[r²SCAN on a learned potential's paths] zinc-blende CdS, diffusion of interstitial cadmium, ion charge: 2, path: the easiest: diffusion energy barrier = 0.60 eV
[r2SCAN meta-GGA] Sr₃Fe₂O₇ (#139), (001) slab, top layer O, then Sr: azimuthally averaged tensile surface stress = 0.8 N/m
[r²SCAN+rVV10] Sn₃GeTe₄ (#160), (112̄0) slab, top layer a half-occupied layer of Sn₂Te₂, then SnGeTe₂: azimuthally averaged tensile surface stress = 0.0 N/m
[PBE0] rhombohedral perovskite LaAlO₃, (Vac_Al–Vac_O) defect complex (remark: the host may rearrange around v_Al–v_O(+2)): pair binding energy (Vac_Al (q = 0) + Vac_O (q = +2) ⇌ (Vac_Al-Vac_O) (q = +2), positive if bound) = 1.64 eV
[r2SCAN meta-GGA] Co₃Ru (#187), dilute Mn solute (remark: it replaces Ru): enthalpy of solution at saturation = 0.15 eV, relaxation volume ΔV_rel = -1.3 Å³ per solute atom, solute magnetic moment = 3.1 μ_B
[r2SCAN meta-GGA] ErCo₂B₂ (#139), (101) slab, top layer a half-occupied layer of Er, then Co: azimuthally averaged tensile surface stress = 1.0 N/m
[r²SCAN+U] rhodonite (MnSiO₃), (011̄) slab, top layer a half-occupied layer of O, then Mn (out of MnO), O (out of MnO), a half-occupied layer of O and Si: change in distance of the outermost O atoms from the slab midplane on relaxation = 0.04 Å
[r2SCAN meta-GGA] TiGe2O6 (C2/c), (100) surface, ending in half a plane of O over Ge, half a plane of O and O: azimuthally averaged tensile surface stress = -0.7 N/m